Calculated properties

Task: estimate the OFR2 result for Lu2Pd2Ge in Immm.
Answer: enthalpy of formation -0.8 eV/atom

Task: estimate the DFT-PBEsol result for Ba4SeS3I4 in C2.
Answer: vt (polycrystal) 1.432 km/s and Debye temperature from elastic constants 145.0 K